Simulation summary

| Compound | Space group | Method | Cell volume per atom [Å3/atom] |
|---|---|---|---|
| monoclinic CuCdZnF₆ | C2/c, no. 15 | r²SCAN+U | 12.6 |
| monoclinic Sc₂Mo₂C₃ | C2/m, no. 12 | DFT (r2SCAN) | 13.0 |
| monoclinic K₂TaCl₄F₂ | C2/m, no. 12 | r²SCAN+rVV10 | 23.3 |
| tetragonal Sc₃Pd₂Al | P4/mmm, no. 123 | DFT (r2SCAN) | 18.4 |